Calculated properties

At the r2SCAN level, lanthanum rhodium germanide (La2RhGe) in Amm2 shows a mean Bader basin volume (La) of 24.0 Å³, a mean Bader basin volume (Rh) of 26.9 Å³ and a mean Bader basin volume (Ge) of 26.8 Å³.
According to r2SCAN+U+rVV10, nickel manganese iodide (NiMn2I6) in C2/m has a magnetisation of 0.32 T.
At the r2SCAN+rVV10 level, YInSeS in R3m shows an electron mass (in the ab plane) of 0.75 m_e and an electron mass (along c) of 1.0 m_e.
According to r2SCAN, Th6Mn23-type Zr6Fe23 in Fm-3m has an elastic constant (C11) of 219 GPa, an elastic constant (C12) of 111 GPa and an elastic constant (C44) of 73.8 GPa.
According to r2SCAN+U+rVV10, K6NiCl8 in Fm-3m has a magnetisation of 0.051 T.
According to r2SCAN+rVV10, rubidium actinium uranium sulfide (Rb3Ac2US6) in C2/m has a sizes of spin moments (with spin-orbit coupling, U) of 2.51 μB and a net spin moment (with spin-orbit coupling) of 2.89 μB per formula unit.
According to HSE06, silver indium molybdenum oxide (AgInMoO5) in C2/c has a theoretical least direct gap of 3.17 eV and a theoretical band gap with spin-orbit coupling of 3.01 eV.
At the r2SCAN level, YZr5O12 in P1 shows an electron mass (at 29° from the normal to the ac plane) of 2.1 m_e, an electron mass (at 43° from c) of 34 m_e and an electron mass (at 44° from the normal to the ab plane) of 38 m_e.
At the r2SCAN+rVV10 shifted to the HSE06 gap level, C24H14O4 in P-1 shows a refractive index at long wavelengths of 1.85, an electronic permittivity of 3.41, a refractive index at 589 nm of 1.91, a birefringence at long wavelengths of 0.391, a birefringence at 589 nm of 0.448 and a Abbe number of 18.
According to r2SCAN, PbCdTeO6 in P-31c has a field gradient Vzz (Pb) of 19.3 ×10²¹ V/m², a field gradient's asymmetry (Pb) of 0.00, a field gradient Vzz (Cd) of 0.61 ×10²¹ V/m², a field gradient's asymmetry (Cd) of 0.00, a field gradient Vzz (Te) of 3.53 ×10²¹ V/m² and a field gradient's asymmetry (Te) of 0.00.
According to r2SCAN, tantalum arsenide (TaAs2) in C2/m has an elastic constant (C46) of 17.3 GPa.
At the r2SCAN+rVV10 level, TlIn2PuI6 in R3 shows an effective density of valence states at 300 K of 2.9e+19 per cm³, a distance to the next valence band of its spin of 0.09 eV and a distance to the valence top of the other spin of 0.14 eV.
At the r2SCAN shifted to the HSE06 gap level, SrGaNpO6 in P-31c shows an onset of direct absorption at 1 per μm of 3.06 eV, a theoretical onset above band gap of 0.09 eV, an onset of direct absorption at 10 per μm of 3.96 eV, a direct absorption at 589 nm of 0.00 per μm and an efficiency of an ideal solar cell 0.5 μm thick by direct absorption of 3.3 %.
At the r2SCAN + SOC level, MnCo3C in Pm-3m shows a spin magnetisation of 1.70 T.
According to r2SCAN+rVV10, C10H28Cl2N2O2S2 in P-1 has a mean Bader basin volume (C) of 9.1 Å³, a mean Bader basin volume (H) of 5.5 Å³, a mean Bader basin volume (O) of 17.7 Å³, a mean Bader basin volume (N) of 12.7 Å³, a mean Bader basin volume (S) of 17.3 Å³ and a mean Bader basin volume (Cl) of 33.9 Å³.
At the r2SCAN+U level, thallium nickel aluminum fluoride (TlNiAlF6) in P312 shows a net magnetic moment of 0.22 μB/atom.
According to r2SCAN+rVV10, intermetallic SrPd2Bi in R-3m has a mean Bader basin volume (Sr) of 19.9 Å³, a mean Bader basin volume (Pd) of 23.9 Å³ and a mean Bader basin volume (Bi) of 30.1 Å³.
At the r2SCAN+rVV10 level, CuAsBrCl6 in P1 shows a hole density of states mass of 5.0 m_e, an effective density of valence states at 300 K of 2.8e+20 per cm³ and a distance to the next valence band of its spin of 0.18 eV.
According to r2SCAN, barium tungsten oxide (BaWO4) in Cmcm has a mean Bader charge (Ba) of 1.66 e, a mean Bader charge (W) of 3.11 e and a mean Bader charge (O) of -1.19 e.
According to r2SCAN, cesium copper zirconium fluoride (Cs2Cu3ZrF12) in P21/m has an energy above hull of 0.0 meV/atom, a cohesive energy of 4.39 eV/atom and a density of 4.54 g/cm³.
According to r2SCAN+rVV10 shifted to the HSE06 gap, Pb2SeI2 in R-3m has a refractive index at 589 nm (across c) of 3.44 and a refractive index at 589 nm (along c) of 3.33.
At the r2SCAN level, CaZn5Ga2 in Immm shows an interband ε2 (0.5 eV) of 28, an interband ε2 (0.75 eV) of 33, an interband ε2 (1 eV) of 35, an interband ε2 (1.25 eV) of 30, an interband ε2 (1.5 eV) of 24 and an interband ε2 (2 eV) of 22.
At the r2SCAN level, Gd2Zn17 in R-3m shows an elastic constant (C11) of 179 GPa, an elastic constant (C12) of 58.1 GPa, an elastic constant (C13) of 45.2 GPa, an elastic constant (C33) of 191 GPa, an elastic constant (C44) of 60.6 GPa and an elastic constant (C14) of -2.5 GPa.
At the r2SCAN level, Y2Pt3CuGe4 in P-4m2 shows an electrons per atom (filled shells, Ge 4s) of 1.4, a band centre from the Fermi level (filled shells, Ge 4s) of -9.34 eV, an electrons per atom (filled shells, Ge 4p) of 3.0 and a band centre from the Fermi level (filled shells, Ge 4p) of -3.93 eV.